Simulation summary

Task: estimate the r2SCAN+rVV10 result for a short-circuited Rh(110)/Hf0.5Zr0.5O2(001)/Rh(110) capacitor with a monoclinic (P21/c) film (8 cation planes thick, ordered alloy, clamped to the polar phase's lattice, twofold axis a along the polar phase's long axis, fcc Rh strained to fit the film, abrupt single-domain model, at the wider of its two interfaces) (remark: not checked against measurements).
Answer: number of contacts per unit area between film O and electrode Rh atoms 7.6 per nm², d_min(O_film–Rh_electrode) 1.96 Å, mean separation of film O and electrode Rh atoms in contact across the interface 2.07 Å, number of contacts per unit area between film Hf and electrode Rh atoms 11.4 per nm², d_min(Hf_film–Rh_electrode) 2.82 Å and mean separation of film Hf and electrode Rh atoms in contact across the interface 3.23 Å